One impact of a neutral 25 eV Xe atom on bare Mo(110) surface (at normal incidence, lateral offsets 0.87 Å from Mo at the top and 0.84 Å from Mo 2.1 Å down from the top, surface at 0 K, at F_max on the projectile) was studied in r²SCAN (remark: not checked against measurements; one trajectory, not a mean), where its potential energy V (zero for the slab at rest with the projectile far away) equals 10.34 eV. A Ti substitutional on Al in Al1 Os1 (Pm3̄m, no. 221) was studied in r²SCAN, where its QTAIM atomic charge q(Ti) equals 1.55 e, its atomic magnetic moment of titanium equals 0 μ_B, its relaxation volume equals 2.5 Å^3, its minimum Ti-Os distance equals 2.63 Å and its minimum Ti-Al distance equals 2.99 Å. Within GGA-PBEsol, a 6-atom Nb cluster on Ta(110) (lowest form found, unreacted with the surface) (remark: the same calculation in r2SCAN+rVV10 missed its lab check; the program warned about an electronic state) is found to have an average binding energy per atom of the supported cluster, free-atom reference (positive = bound) of 7.27 eV. an extra La atom in amorphous SiOₓ with x = 1.75 (Fermi level at mid-gap) was studied in r²SCAN (remark: not checked against measurements; the glass is a bond-switching model), where its minimum-energy charge state q equals 1 e. An In atom (with a share of the trapped electrons; neighbours O at 2.11, 2.17, 2.24, 2.46 and 2.46 Å; nearest metal Ga at 2.56 Å; 2.75 Å from the defect) at interstitial H (charge -1; as a hydroxyl; nearest metals In at 2.4 Å, Ga at 2.5 Å, Ga at 2.7 Å, In at 2.8 Å and In at 2.8 Å) in amorphous 1:4:1 indium-gallium-zinc oxide was studied in r²SCAN (remark: such values missed their lab check, which had only other elements; a learned potential made the glass; metals trap two of the electrons, and in HSE06 such forms are almost never as stable as charge +1; includes a lasting rearrangement of the glass), where its QCC C_Q for In-115 equals -314 MHz and its η (EFG) equals 0.53. Within TASK, nitrogen substituting for oxygen near the interface of amorphous HfO₂ on amorphous InGaZn₄O₇ (z = 0.8 Å into a-InGaZn₄O₇ (z = 0 at interface 2), bonding neighbors: 1 Hf, 1 In, 2 Zn) (remark: one site in one model; includes a wider rearrangement of the stack; not converged with the cell's size; the same calculation in HSE06 missed its lab check) is found to have a (+4/-1) charge transition level above the VBM of amorphous InGaZn₄O₇ of 1.18 eV. An O atom (neighbours Zn at 1.95 Å (which has 4 O), In at 2.02 Å (5 O), In at 2.04 Å (4 O); 2.39 Å from the defect) at an O vacancy (charge +2; the missing O was bonded to 3 In and 1 Zn; nearest metals In at 2.3 Å, Zn at 2.5 Å, In at 2.7 Å, In at 3.2 Å and In at 3.3 Å) in amorphous In-Zn mixed oxide with a molar In-to-Zn ratio of 1:2 (1 eV line broadening, absolute energy scale set by the measured peak of ZnO) was studied in r²SCAN with a full core hole (remark: such values missed their lab check; a learned potential made the glass), where its O K-edge absorption threshold (taken at a cross-section of 0.25 Mb) equals 531.35 eV, its O K-edge absorption centroid position in the 528–548 eV window equals 538.36 eV, its position of the 1st of 2 absorption peaks at the O K edge equals 533.0 eV and its energy of the 2nd of 2 peaks in the O K-edge XANES equals 536.5 eV. Within r²SCAN+rVV10, polar orthorhombic (Pca21) HfO2 with In on 6.25% of the cation sites and compensating vacancies on 1.56% of the O sites ((001) film at +2% biaxial strain, one quasi-random Hf30In2O63 cell, uniform polarization reversal with the polar and spacer layers swapping roles) is found to have a transition-state cell volume normalised by the number of cation sites of 34.51 Å^3 and a computed band gap Eg (at the transition state) of 3.73 eV. A Re substitutional on Si in beta-Si₃N₄ (charge 0, spin 1/2, about Cs symmetry, nucleus: Si with 4 N at 1.69 to 1.74 Å, 3.03 Å from the atom with the most spin, mean of 2 alike) was studied in HSE (remark: the isotropic part lacks core polarization), where its smallest-magnitude principal value of the ²⁹Si hyperfine tensor equals 2.57 MHz, its middle principal silicon-29 HFC value by magnitude equals 4.15 MHz and its largest-magnitude principal value of the ²⁹Si hyperfine tensor equals 4.97 MHz. Within GGA-PBEsol, diffusion of the Si vacancy along the coincidence interface of tetragonal WSi2(110) with N-terminated TiN(111) (matched at 4:9 surface cells, rotated by 0.2°, TiN strained by 1.2% and 0.4%) (remark: the same calculation in r2SCAN missed its lab check; an idealized interface) is found to have a migration barrier in the easiest direction minus the bulk's, plus the segregation energy of -0.31 eV. Within LAK with a full core hole on r²SCAN geometries, an O atom (neighbours Ga at 1.83 Å (which has 5 O), Ga at 1.86 Å (5 O), In at 2.17 Å (6 O)) in amorphous In-Ga mixed oxide with a molar In-to-Ga ratio of 1:2 (defect-free, melt-quenched sample 6, broadened by 1 eV, energy scale aligned to the experimental peak of ZnO) (remark: not checked against measurements; a learned potential made the glass) is found to have a maximum cross-section σ_max of the 1st of 3 O K-edge absorption peaks of 0.91 Mb, a peak absorption cross section at the oxygen K edge (2nd peak out of 3) of 0.68 Mb and a σ_abs at the 3rd of 3 O K-edge peaks of 0.99 Mb. Within G0W0@ωB97X-D3(BJ)//ωB97X-D3(BJ), gaseous MeN=CH2 (name: N-methylmethanimine) is found to have an IE of occupied level 7, numbered from the top with degenerate levels merged of 19.7 eV. Within rev-vdW-DF2, C migration toward the Si-terminated (021) face of ZrSi₂ from below (b > a > c, C at 1.6 atoms nm⁻², initial state the most stable site ≤ 2.58 Å deep, final state the most stable surface site) (remark: not checked against measurements; a host atom moved far off its site) is found to have an overall activation energy (no ZPE) of 1.02 eV, a zero-point energy (ZPE) contribution to the activation barrier of -0.02 eV and a kinetic prefactor (300 °C) of 6e+12 s⁻¹. Within PBEsol on HSE06 geometries, a Mg substitutional on Ti adjacent to a F substitutional on O in tetragonal SrTiO₃ (charge 0, spin 1/2, on the O site with 4 Sr and 2 Ti at a mean 2.49 Å, about C1 symmetry, nucleus: O with 1 Ti at 1.84 Å, 1 Mg at 2.01 Å and 4 Sr at 2.72 to 2.85 Å, 2.78 Å from the atom with the most spin) (remark: this charge is never the stable one; some of the distortion may be the host's own) is found to have a ¹⁷O A_iso of -5.50 MHz, a uniaxial hyperfine constant b of the oxygen-17 nucleus (A∥ = a + 2b) of -10.2 MHz, a ¹⁷O NQCC of -1.40 MHz and a net spin within the atom's Voronoi cell of 0.065 electrons. Interstitial O in Mg1 O1 (total magnetic moment 0 μB for q = 0 and 1 μB for q = -1) was studied in HISS (remark: a lower electronic state was found; one charge is never the lowest (negative U); from an extrapolated curve; such values missed their lab check), where its structural relaxation energy of the q = -1 state from the atomic positions of the q = 0 state equals 4.53 eV and its Huang–Rhys factor S for relaxation in charge state -1 from the geometry of charge state 0 equals 58. The recoil ejection of AlF from the surface of AlN (0001) bearing three F atoms for each four Al atoms of the top layer (whole-group outward normal kick of AlF (shared ligands counted), surface bonds 3 Al-N + 1 F-Al, Al depth 1.81 Å below the highest atom, 1.00 nm² cell at 0 K) was studied in PBEsol on r²SCAN geometries (remark: not checked against measurements), where its unrelaxed removal energy of neutral AlF (all atoms fixed) equals 9.93 eV. Within GGA-PBEsol, Cl diffusion along the Σ5 twist grain boundary on the (001) plane of fcc Rh (remark: the same calculation in r2SCAN missed its lab check) is found to have an Em of the Cl–vacancy complex on Rh sites, ∥ [310] of 1.46 eV and an Em of the Cl–vacancy complex on Rh sites, ∥ [1̄30] of 1.48 eV. An Y substitutional on Zr adjacent to a P substitutional on Si in O4 Si1 Zr1 (I4₁/amd, no. 141) (charge +1, spin 1/2, about Cs symmetry, nucleus: Y with 8 O at 2.20 to 2.50 Å, part of the defect, 2.5 Å from the atom with the most spin) was studied in r²SCAN on HSE06 geometries (remark: the isotropic part lacks core polarization), where its isotropic HFCC of ⁸⁹Y equals 2.23 MHz and its ⁸⁹Y dipolar hyperfine coupling constant T (A∥ = A_iso + 2T) equals 0.07 MHz. an anatase-based superlattice with TiO₂ and SiO₂ layers parallel to the (100) plane (2 and 1 cation planes in turn, stress-free, space group P1, the ideal anatase cell's axes) was studied in DFT-LDA (remark: the same calculation in r2SCAN+rVV10 missed its lab check), where its frequency of the soft mode polarized along a equals 277 cm-1, its soft-mode frequency ωs in the b direction equals 150 cm-1, its soft-mode frequency ωs in the c direction equals 326 cm-1, its fractional soft-mode contribution to ε_ion along a equals 0.29, its relative contribution of the soft mode to the lattice dielectric constant along b equals 0.11 and its soft-mode fraction of the ionic dielectric constant along c equals 0.10. Within GGA-PBEsol, a Sc substitutional on Al in sapphire (Al₂O₃) (net charge: -1, unpaired electrons: 1) is found to have a distance between Sc and its 3 nearest O neighbours of 2.02 Å and a distance from Sc to each of its 4th through 6th closest O neighbors of 2.19 Å. Within r²SCAN, P substituting for Al at the coincidence interface of RuAl(110) with O-terminated α-quartz SiO2(0001) (substituting on the most open Al site, one solute atom per 1.26 nm², matched at 10:6 surface cells, rotated by 0°, SiO2 strained by 1.1% and -1%) (remark: not checked against measurements; an idealized interface, with no sites tried inside the SiO2; the partner has distorted; may not be fully relaxed; the host has moments that may be an artifact; the interface was relaxed in a higher electronic state) is found to have a solute segregation energy, referenced to a substitutional site in bulk RuAl (negative values favour segregation) of -0.13 eV. Within r²SCAN, Sb substituting for Si at the coincidence interface of tetragonal MoSi₂(110) with Ta-terminated WC-type TaN(0001) (Γ = 1/0.71 atoms/nm², 4:9 interface supercell, twisted by 0.1°, TaN lattice strained 2.8% and 2.5%) (remark: not checked against measurements; an idealized interface, with no sites tried inside the TaN; the host has moments that may be an artifact; the conductor would break within itself first) is found to have a solute energy on the TaN fracture surface minus that on a substitutional site in bulk MoSi₂ of -3.63 eV. Within r²SCAN+rVV10, Cl₂ on bare wurtzite-structured ZnO(101̄0) (adsorbed as the whole molecule, 0.75 per square nanometre) (remark: at best metastable, as a reacted form is lower in r2SCAN+rVV10) is found to have a Bader net charge on the adsorbed molecule or its fragments of -0.17 e and a change in vacuum level on adsorption of 0.21 eV. the reaction Ni(PF3)4(g) + 1/2 [Al(N(CH3)2)3]2(g) → NiAl(s) + 4 PF3(g) + 3 CH3NCH2(g) + 3/2 H2(g) was studied in rev-vdW-DF2 (remark: this method missed its lab check, putting depositions too far uphill), where its reaction Gibbs energy at 200 °C with all gaseous species at partial pressures of 1 bar equals -0.23 eV. Within LAK on r²SCAN geometries, an In atom (with a share of the trapped electrons; neighbours O at 2.15 and 2.55 Å; H at 2.34 Å; nearest metal Zn at 2.95 Å; 2.34 Å from the defect) at an O vacancy with one H 3.7 Å away (charge -1; as H on metal; the missing O was bonded to 1 In, 1 Ga and 1 Zn; the metals nearest to the vacant site are In at 2.2 Å, In at 2.6 Å, Ga at 3.3 Å, Zn at 3.6 Å and Ga at 3.8 Å) in amorphous In-Ga-Zn oxide (In:Ga:Zn = 2:1:1) (remark: such values missed their lab check, which had only other elements; a learned potential made the glass; it may ionize in a larger cell; metals trap two of the electrons, and in HSE06 such forms are almost never as stable as charge +1; includes a lasting rearrangement of the glass) is found to have a QCC C_Q for In-115 of -377 MHz and a η (EFG) of 0.07. A N substitutional on O in hafnon (HfSiO₄) (spin magnetic moments of 1 and 0 μB in charge states +2 and +1, respectively, metastable in charge state +1) was studied in HISS + one-dimensional multiphonon theory with HSE06 coupling (remark: one charge is never the lowest (negative U); the same atoms are lower as another defect; such values missed their lab check badly, and real capture can be far faster), where its direct NMP hole capture cross section, 300 K, charge state +1 equals 1.5e-19 cm². Within HISS, an N dangling bond plus added F (two Si back-bonds) near the Si₃N₄/Al₀.₂₅Ga₀.₇₅N polar-face interfaces (amorphous Si₃N₄ on Al₀.₂₅Ga₀.₇₅N(0001̄) (N face), interface no. 2, 1.8 Å from the interface into the Si₃N₄) (remark: one site in one model; one charge is only metastable; the glass itself may hold the carrier; a lower structure may be missing; the passivant doesn't stay bonded at the defect; the defect moves or rebonds away from this site; a nearby site is lower; a lower state of another sort isn't counted; the same calculation in HSE06 missed its lab check) is found to have a (-1/-2) charge transition level above the VBM of Al₀.₂₅Ga₀.₇₅N of -0.29 eV. Sr-Nb co-doped m-HfO₂ (P21/c), 6.25 cat% Sr and 12.5 cat% Nb (cell and ions relaxed to zero stress, single Hf₂₆Nb₄Sr₂O₆₄ SQS cell) was studied in DFT-LDA (remark: not checked against measurements), where its total energy relative to the ferroelectric orthorhombic phase (Pca21) equals -59.7 meV per formula unit. Mo((CH₃)₃CN)2(N(CH₃)₂)2/SiH₂I₂ thermal ALD of Mo₅Si₃ on the Si-terminated Mo₅Si₃(110) surface (doses: 10 Pa for 2 s then 100 Pa for 10 s, with 5 s purges) was studied in a mean-field microkinetic model on r²SCAN+rVV10//rev-vdW-DF2 (worse than guessing on published processes) (remark: this model missed its lab check; growth from the precursor alone may be false; the model has no sink for the precursor's carbon, so any that stays limits growth; some by-products' volatility is assumed; saturation is unsure, as dense layers rebuild the surface; no growth of Mo5Si3, with solid SiC favoured; that may be false, as this functional puts deposition too far uphill), where its net areal density of Mo atoms added per cycle at 100 °C equals 0.00 atoms/nm², its net areal density of Si atoms added per cycle at 100 °C equals 0.00 atoms/nm², its net areal density of Mo atoms added per cycle at 200 °C equals 0.00 atoms/nm² and its net areal density of Si atoms added per cycle at 200 °C equals 0.00 atoms/nm². Within PBEsol on r²SCAN geometries, the recoil ejection of F from the surface of initially clean Al(111) with 4.8 F atoms added per nm² (F knocked outward at 0° to the surface normal, no atom higher, 1 F-Al bond to the substrate, 0.83 nm² supercell at 0 K) (remark: the same calculation in r2SCAN missed its lab check on differences between elements' cohesive energies) is found to have a vertical dissociation energy for removing a neutral fluorine atom at fixed geometry of 7.27 eV. Within r²SCAN with semicore states, a Ga atom (bonded to 4 O at 1.84 to 1.87 Å) in am-Ga₂O₃ (defect-free quenched configuration #7) (remark: such values missed their lab check; a learned potential made the glass) is found to have a ⁷¹Ga C_Q of -13.0 MHz. An Ir substitutional on Zr in m-ZrO₂ (total magnetic moment 1 μB for q = -4 and 0 μB for q = -5) was studied in DD-r²SCAN (remark: it has rearranged away from the named sites; one charge is never the lowest (negative U)), where its (5-/4-) CTL above the VBM equals 4.83 eV and its (5-/4-) CTL below the CBM equals 1.18 eV.